crystal	space group	case	method	remark	result	measured
Zn₄TeO₇	F4̄3m	-	GGA-PBEsol	-	volume 13.4 Å³/atom	-
HfTa3Si4	Pmmm	-	PET-OMAD-S (machine-learned potential)	-	energy of formation -0.35 eV/atom	-
HfAl₂CdO₆	P3̄m1	+3% biaxial strain in the (0001) plane	GGA-PBE	-	energy relative to the unstrained cell 12.35 meV/atom; mean in-plane stress, positive in tension 5.750 GPa	-
ordered Cd₀.₇₅Zn₀.₂₅S₀.₅Se₀.₅	R3m	+1.5% biaxial strain in the (11-20) plane	GGA-PBEsol	-	mean electron mass 0.07 m_e	-
Ni₂NbZr	Pm	-	AM05	-	density of states within about 0.2 eV of the Fermi level 1.086 states/eV per atom; mean Fermi velocity 1.901 10⁵ m/s	-
WAs2	I4/mmm	-	rev-vdW-DF2	-	volume 18.7 Å³/atom	-
MoPb2	P6222	-	MACE-MPA-0 (machine-learned potential)	-	lowest optical phonon at the zone centre (negative if imaginary) 40.98 cm⁻¹	-
w-aluminum nitride	-	-0.5% biaxial strain in the (10-10) plane	GW (G0W0@PBE)	-	computed band gap 5.68 eV	unstrained AlN (hexagonal, P63mc): band gap = 6.3 eV
RuTa₂N₃	P6̄2m	-	MACE-MPA-0 (machine-learned potential)	-	energy of formation -0.72 eV/atom	-
RuCePO	P4/nmm	at 5 GPa	GGA-PBEsol	-	volume 15.0 Å³/atom	-
ordered HfSSe₀.₅Te₀.₅	P3m1	-	PBE+D3(BJ)	-	density 7.183 g/cm³; mean distance to the nearest neighbour 2.612 Å; lattice constant a 3.686 Å; lattice constant c 12.34 Å; mean distance from the Hf site to its 6 nearest neighbours 2.654 Å	-
ordered Sn₀.₅Ge₀.₅Te	-	two-dimensional (2D) nanosheet, +4% biaxial strain in its plane	HSE	-	computed band gap 1.33 eV	-
CdSr₂P₂	Ibam	-	PET-OMat-S (machine-learned potential)	without LO-TO splitting	top optical phonon 269 cm-1	-
NbGaS₂Se₂	Pm	-	PBE+D3(BJ)	-	density 4.943 g/cm³; mean distance to the nearest neighbour 2.429 Å; lattice constant a 5.781 Å; lattice constant b 3.474 Å; lattice constant c 6.449 Å; β of the conventional cell 93.80 °	-
ReCsS₄	I4₁/amd	-	GGA-PBE	-	lowest optical phonon at the zone centre (negative if imaginary) -25.84 cm⁻¹	-
PbRuBa₂O₆	P4/mmm	-	GGA-PBEsol	doubtful	density of states within about 0.2 eV of the Fermi level 0.210 states/eV per atom; spin polarisation near the Fermi level -38.03 %	-
lutetium tantalate	P2₁	-	LDA	doubtful: it includes the strain energy of another functional's geometry	energy of formation -3.69 eV/atom	-
AlB₃N₄	Imm2	at 1.5 GPa	PBE+D3(BJ)	-	lattice constant a 2.633 Å; lattice constant b 12.72 Å; lattice constant c 4.699 Å; density 2.437 g/cm³; mean distance to the nearest neighbour 1.497 Å; shortest distance from N to its first shell of neighbours 1.364 Å	-
HfTiO4	Pmc21	+1.5% biaxial strain in the (100) plane	PET-OMAD-S (machine-learned potential)	-	energy relative to the unstrained cell 3.796 meV/atom; mean in-plane stress, positive in tension 2.506 GPa	-
SnSi4	R3m	-	PET-OMat-S (machine-learned potential)	-	volume 23.2 Å³/atom	-
AlSc₂N₃	Imm2	-	PW91	-	mean electron mass 0.96 m_e	-
vanadium dioxide	Fm3̄m	-	GGA-PBEsol	-	net moment 0.33 μB/atom	-
rock-salt TiC	Fm-3m	+2% biaxial strain in the (111) plane	GGA-PBE	without LO-TO splitting	top optical phonon 493 cm-1	-
BaSrZr2O6	Pmm2	+1.5% biaxial strain in the (001) plane, other dimensions held	GGA-PBEsol	-	computed band gap 3.08 eV	-